Calculated properties

When the (001) surface of W6Mo (I4/mmm) (11.0 Å film) is calculated with MS-PBEl (remark: doubtful: it includes the strain energy of another functional's geometry), the γ_surf is 4.26 J/m^2.

When a Nb_{Te} center in rhombohedral Li2SiTeO6 (R3, No. 146) (1-in-7 replacement) is calculated with HSE06, the calculated largest energy gap near the Fermi level is 4.834 eV, the calculated ε(lowest unoccupied) − ε(highest occupied) is 0.713 eV, the total magnetic moment per cell is 1 Bohr magnetons and the max. atomic spin moment ms is 0.184 Bohr magnetons.